## hexagonal Ca1 Si1 Sr1 (space group P-62m, No. 189)
r2SCAN results
G: 27 GPa
E: 66 GPa

## orthorhombic Na1 Nb3 O8 (space group Ibam, No. 72)
r2SCAN results
G: 53 GPa
E: 145 GPa

## tetragonal Pd1 Se1 (space group P4_2/m, No. 84)
r²SCAN+rVV10 results
G: 24 GPa
E: 66 GPa

## β-BiTaO4
r2SCAN results
G: 59 GPa
E: 147 GPa

## triclinic Li3 Nb3 O12 Te1 (space group P1, No. 1)
r2SCAN results
G: 85 GPa
E: 206 GPa

## orthorhombic Ga4 La3 Zn4 (space group Immm, No. 71)
r2SCAN results
G: 43 GPa
E: 108 GPa

## trigonal Fe4 Ga1 Mn1 (space group P3m1, No. 156)
r2SCAN results
G: 66 GPa
E: 171 GPa

## orthorhombic Gd1 La2 O3 (space group Immm, No. 71)
r2SCAN results
G: 71 GPa
E: 182 GPa

## triclinic Fe1 Mg1 O8 P2 Sr1 (space group P-1, No. 2)
r²SCAN+U results
G: 41 GPa
E: 108 GPa

## cubic Cd1 Ru1 Y4 (space group F-43m, No. 216)
r2SCAN results
G: 26 GPa
E: 68 GPa

## Sc2MgZn3 (space group P4/mmm)
r2SCAN results
G: 43 GPa
E: 108 GPa

## HgZn3Se4 (space group P-43m)
r²SCAN+rVV10 results
G: 23 GPa
E: 62 GPa

## orthorhombic Ag2 O3 (space group Fdd2, No. 43)
r2SCAN results
G: 39 GPa
E: 102 GPa

## LiCa3OsO6 (space group R-3c)
r2SCAN results
G: 62 GPa
E: 157 GPa

## tetragonal In2 Sn1 Te1 (space group I-42d, No. 122)
r2SCAN results
G: 17 GPa
E: 44 GPa

## orthorhombic Au1 Pt6 Zn5 (space group Immm, No. 71)
r2SCAN results
G: 62 GPa
E: 167 GPa

## rhombohedral F6 Li1 Nb1 (space group R-3, No. 148)
r2SCAN results
G: 19 GPa
E: 37 GPa

## trigonal K2 Pd2 Sn1 (space group P-3m1, No. 164)
r²SCAN+rVV10 results
G: 6 GPa
E: 15 GPa

## tetragonal Bi1 Dy5 Hg2 (space group I4/mcm, No. 140)
r2SCAN results
G: 33 GPa
E: 85 GPa

## La6N5 (space group C2/m)
r²SCAN+rVV10 results
G: 55 GPa
E: 139 GPa

## La5Te4Br (space group R-3m)
r²SCAN+rVV10 results
G: 23 GPa
E: 61 GPa

## rock-salt HfC (space group Fm-3m)
PBEsol results
G: 191 GPa
E: 456 GPa
measured: shear modulus = 195 GPa (B1 NaCl, 298 K), Young's modulus = 410 GPa (ceramic)

## cubic O1 Pd2 Zr4 (space group Fd-3m, No. 227)
PBEsol results
G: 38 GPa
E: 107 GPa

## tetragonal Ge3 Ta5 (space group I4/mcm, No. 140)
r2SCAN results
G: 119 GPa
E: 301 GPa